Simulation summary

Compound	Functional	Remark	Formation energy [eV]
HfO2 with an O vacancy on a threefold site next to Sr (Δμ(O) = −2 eV)	VASP (HSE06 single points, Freysoldt)	Fermi level 2 eV below the conduction edge	2.74